Simulation summary

reaction SiOBr(g) + e⁻ → SiBr⁻(g) + O(g) / CCSD(T)//ωB97X-D3(BJ) (remark: not checked against measurements) / thermodynamic threshold (T = 0 K): 4.22 eV
gas-phase ion-pair dissociation e⁻ + MoOFCl → MoOCl⁺ + F⁻ + e⁻ / ωB97M-V//ωB97X-D3(BJ) (remark: not checked against measurements) / thermodynamic threshold (T = 0 K): 10.57 eV
gas-phase electron-impact dissociative ionization SnOI + e⁻ → I⁺ + SnO + 2e⁻ / B2GP-PLYP-D3(BJ)//ωB97X-D3(BJ) (remark: not checked against measurements) / thermodynamic threshold (T = 0 K): 10.82 eV
gas-phase dissociative ionization e⁻ + Zn(NEtMe)2 → Zn(NEtMe) + NEtMe⁺ (rearranged) + 2 e⁻ / PBE0-D3(BJ)//ωB97X-D3(BJ) (remark: not checked against measurements) / thermodynamic threshold (T = 0 K): 8.18 eV
gas-phase EI fragmentation pathway InF₃(C₂H₄) + e⁻ → [InF₃]⁺ + C₂H₄ + 2e⁻ / r2SCAN-D4//ωB97X-D3(BJ) (remark: not checked against measurements) / thermodynamic threshold (T = 0 K): 13.37 eV
the gas-phase dissociative ionization e⁻ + mmp → Me2CO⁺ + CH2OMe + 2 e⁻, parent molecule: 1-methoxy-2-methyl-2-propoxyl radical / PBE0-D3(BJ)//ωB97X-D3(BJ) (remark: not checked against measurements) / thermodynamic threshold (T = 0 K): 9.46 eV
gas-phase ion-pair formation e⁻ + MoO2EtCl → MoO2Et⁺ + Cl⁻ + e⁻ / CCSD(T)//ωB97X-D3(BJ) (remark: not checked against measurements; some of this molecule's thresholds have a large triples correction) / thermodynamic threshold (T = 0 K): 8.95 eV
formation of the HfH₃⁺/SH⁻ ion pair in electron collisions with free HfH₃(SH) molecules / B2GP-PLYP-D3(BJ)//ωB97X-D3(BJ) (remark: not checked against measurements) / thermodynamic threshold (T = 0 K): 9.51 eV
ionizing electron–SnH₂F collision yielding a SnH₂ cation made of loosely bound fragments, neutral F and 2 free electrons in the gas phase / CCSD(T)//ωB97X-D3(BJ) (remark: not checked against measurements) / thermodynamic threshold (T = 0 K): 11.60 eV
the gas-phase dissociative electron attachment e⁻ + Si(NEt2)(OMe)3 → Si(OMe)3 + NEt2⁻ / B2GP-PLYP-D3(BJ)//ωB97X-D3(BJ) (remark: not checked against measurements) / thermodynamic threshold (T = 0 K): 3.67 eV
gas-phase ion-pair formation e⁻ + GeMe(OMe) → Ge(OMe)⁺ + CH3⁻ + e⁻ / r2SCAN-D4//ωB97X-D3(BJ) (remark: not checked against measurements) / thermodynamic threshold (T = 0 K): 9.29 eV
the gas-phase dissociative electron attachment e⁻ + IrO → Ir⁻ + O / r2SCAN-D4//ωB97X-D3(BJ) (remark: not checked against measurements; a ground state's spin is unsure) / thermodynamic threshold (T = 0 K): 3.35 eV
dissociative ionization of gaseous SiCl by electron impact to form Si⁺ + Cl + 2 e⁻ / PBE0-D3(BJ)//ωB97X-D3(BJ) (remark: not checked against measurements) / thermodynamic threshold (T = 0 K): 12.61 eV
gas-phase dissociative ionization e⁻ + GaH(OMe)2 → GaH(OMe)⁺ + OCH3 + 2 e⁻ / r2SCAN-D4//ωB97X-D3(BJ) (remark: not checked against measurements) / thermodynamic threshold (T = 0 K): 10.82 eV
electron-impact fragmentation of IrS₃ gas into a rearranged IrS₂⁺ cation and the atomic anion S⁻ / CCSD(T)//ωB97X-D3(BJ) (remark: not checked against measurements; some of this molecule's thresholds have a large triples correction; a ground state's spin is unsure) / thermodynamic threshold (T = 0 K): 10.72 eV
gas-phase ion-pair formation e⁻ + SiH2(thf) → SiH2⁻ + THF⁺ + e⁻, thf: tetrahydrofuran / PBE0-D3(BJ)//ωB97X-D3(BJ) (remark: not checked against measurements) / thermodynamic threshold (T = 0 K): 8.81 eV
gas-phase ion-pair formation e⁻ + ZnEtCl → ZnCl⁻ + C2H5⁺ + e⁻ / CCSD(T)//ωB97X-D3(BJ) (remark: not checked against measurements) / thermodynamic threshold (T = 0 K): 9.03 eV
EI fragmentation of gaseous Si(NH₂) to Si⁺ (Si(NH₂) + e⁻ → Si⁺ + NH₂ + 2e⁻) / B2GP-PLYP-D3(BJ)//ωB97X-D3(BJ) (remark: not checked against measurements) / thermodynamic threshold (T = 0 K): 12.34 eV
the gas-phase dissociative ionization e⁻ + PH(tBu) → PH + tBu⁺ + 2 e⁻ / B2GP-PLYP-D3(BJ)//ωB97X-D3(BJ) (remark: not checked against measurements) / thermodynamic threshold (T = 0 K): 9.24 eV
gas-phase dissociative electron attachment e⁻ + HfF4(PMe3) → HfF3(PMe3)⁻ + F / ωB97M-V//ωB97X-D3(BJ) (remark: not checked against measurements) / thermodynamic threshold (T = 0 K): 6.60 eV
the gas-phase dissociative ionization e⁻ + Ir(iPr-amd)(CO) → Ir(iPr-amd) + CO⁺ + 2 e⁻, iPr-amd: N,N'-diisopropylacetamidinato / r2SCAN-D4//ωB97X-D3(BJ) (remark: not checked against measurements) / thermodynamic threshold (T = 0 K): 17.41 eV
dissociative electron ionisation of isolated PtBr₂(CO)₂ (products: PtBr₂(CO), CO⁺, 2 e⁻) / ωB97M-V//ωB97X-D3(BJ) (remark: not checked against measurements) / thermodynamic threshold (T = 0 K): 15.88 eV
gas-phase dissociative ionization e⁻ + Ir(acac)(C4H6) → Ir(acac) + 1,3-C4H6⁺ + 2 e⁻, acac: acetylacetonato, ligand: butadiene / ωB97M-V//ωB97X-D3(BJ) (remark: not checked against measurements) / thermodynamic threshold (T = 0 K): 12.85 eV
dissociative electron attachment to gas-phase CoCl yielding Cl⁻ and Co / B2GP-PLYP-D3(BJ)//ωB97X-D3(BJ) (remark: not checked against measurements; the double hybrid and the other functionals disagree; spin-contaminated; an electronic state is unsure) / thermodynamic threshold (T = 0 K): -0.27 eV
gas-phase dissociative ionization e⁻ + V(vinyl)Cl3 → V(vinyl)Cl2⁺ + Cl + 2 e⁻ / CCSD(T)//ωB97X-D3(BJ) (remark: not checked against measurements; some of this molecule's thresholds have a large triples correction; a ground state's spin is unsure) / thermodynamic threshold (T = 0 K): 11.47 eV
gas-phase ion-pair formation e⁻ + SiH2(NMe3) → SiH(NMe3)⁺ + H⁻ + e⁻ / PBE0-D3(BJ)//ωB97X-D3(BJ) (remark: not checked against measurements) / thermodynamic threshold (T = 0 K): 8.63 eV
dissociative electron ionisation of isolated Sc(NH₂)₂ (products: Sc(NH₂), NH₂⁺, 2 e⁻) / B2GP-PLYP-D3(BJ)//ωB97X-D3(BJ) (remark: not checked against measurements; spin-contaminated) / thermodynamic threshold (T = 0 K): 15.03 eV
gas-phase ion-pair formation e⁻ + PMe2(OtBu) → PMe2⁻ + OtBu⁺ (rearranged) + e⁻ / B2GP-PLYP-D3(BJ)//ωB97X-D3(BJ) (remark: not checked against measurements) / thermodynamic threshold (T = 0 K): 8.97 eV
MoH₄ + H⁻ channel of DEA to gaseous MoH₅ / r2SCAN-D4//ωB97X-D3(BJ) (remark: not checked against measurements) / thermodynamic threshold (T = 0 K): 1.42 eV
the gas-phase ion-pair formation e⁻ + CrOCl2 → CrCl2⁺ + O⁻ + e⁻ / PBE0-D3(BJ)//ωB97X-D3(BJ) (remark: not checked against measurements) / thermodynamic threshold (T = 0 K): 12.75 eV
the gas-phase dissociative electron attachment e⁻ + AlH(SiH3) → AlH + SiH3⁻ / r2SCAN-D4//ωB97X-D3(BJ) (remark: not checked against measurements) / thermodynamic threshold (T = 0 K): 0.46 eV
gas-phase electron-impact dissociative ionization CHF₂Br + e⁻ → Br⁺ + CHF₂ + 2e⁻ / r2SCAN-D4//ωB97X-D3(BJ) / thermodynamic threshold (T = 0 K): 14.70 eV